Computed values

Calculations on WSiC2 (space group P63mc) (+3% uniaxial strain along [11-20], other dimensions held) with optB88-vdW yield an electronic density of states near the Fermi level (within about 0.2 eV) of 0.339 states/eV per atom.
Calculations on GaSbSeTe2 (space group Imm2) with MACE-MPA-0 (machine-learned potential) yield an E_form of -0.13 eV/atom.
Calculations on L10 AuCu (space group P4/mmm) with revPBE+D3(BJ) yield an electronic density of states near the Fermi level (within about 0.2 eV) of 0.313 states/eV per atom and an average Fermi velocity of 11.23 10⁵ m/s.
With PET-MAD-S 1.6 (machine-learned potential), we obtain for K2PdF4 (space group P4/mmm) an incompressibility of 25 GPa.
With r²SCAN, we obtain for Fe7Pd (space group Cmmm) (+2% [100] uniaxial strain) a calculated bandgap of 0.00 eV.
Calculations on Co2PdNiGe4 (space group Pm) (+1% [010] uniaxial strain) with PET-OMat-S (machine-learned potential) yield a volume per atom of 14.2 Å³/atom.
Calculations on a two-dimensional crystal of MnBr2 (+0.5% equibiaxial in-plane strain) with LDA (VWN) yield a maximum site-projected spin moment of 4.448 μB.
With r²SCAN, we obtain for MoN2 (space group P63/mmc) a volume per atom of 9.5 Å³/atom.
Calculations on MgPbCSe (space group R3m) with LDA (remark: without LO-TO splitting) yield a top zone-centre optical mode of 512 cm⁻¹.
Calculations on SnHgSe2 (space group Cm) with PET-OMat-S+D3(BJ) (machine-learned potential) yield a volume per atom of 26.7 Å³/atom.
With PBEsol, we obtain for HfWN2 (space group P-6m2) a volume per atom of 10.6 Å³/atom.
Calculations on MnCoNi6 (space group P4/mmm) ((001)-plane biaxial strain: -1.6%) with PBEsol yield a total magnetic moment per atom of 1.07 Bohr magnetons per atom.
With LDA, we obtain for CdCl2-type NiCl2 (space group R-3m) (at 3 GPa) a lowest optical-branch frequency at the BZ center (negative for an imaginary mode) of 195.3 cm⁻¹.
With MS2, we obtain for Fe2PtNi5 (space group Pmmm) a total magnetic moment per atom of 1.32 Bohr magnetons per atom.
Calculations on Sc2GaAlO6 (space group P-6m2) ((0001)-plane biaxial strain: -2.4%) with PBEsol yield an electron effective mass m* of 0.57 m_0.
With PET-OMAD-S+D3(BJ) (machine-learned potential), we obtain for Al2PSb (space group P3m1) (-0.5% uniaxial strain along [11-20]) a lowest optical-branch frequency at the BZ center (negative for an imaginary mode) of 61.05 cm⁻¹.
With PBE+U, we obtain for Ba4RuCrO8 (space group P4/mmm) a total magnetic moment per atom of 0.00 Bohr magnetons per atom.
Calculations on Mg2SnO4 (space group Pbam) with PBEsol yield a hole effective mass mh* harmonically averaged over directions of 1.570 m_0.
Calculations on GeSiO4 (space group Cmmm) ((001)-plane biaxial strain: +1.6%) with PBE yield a calculated bandgap of 2.53 eV.
With r²SCAN, we obtain for LiBiF6 (space group R-3) (remark: doubtful) a hole effective mass mh* harmonically averaged over directions of 6.717 m_0.
Experimentally, unstrained TiS2 (P-3m1) has a band gap of 0.2 eV (approximate, degenerate semiconductor). With HSE06, we obtain for TiS2 (space group P-3m1) (at the lattice parameters of SnS2) a calculated bandgap of 1.02 eV.
With PBEsol, we obtain for Al2ScN3 (space group P3m1) a volume per atom of 11.6 Å³/atom.
With PET-MAD-S 1.6 (machine-learned potential), we obtain for YPdGe (space group F-43m) an incompressibility of 92 GPa.
With PBEsol, we obtain for Sr3ZnFe2O6 (space group P4/mmm) a total magnetic moment per atom of 0.53 Bohr magnetons per atom.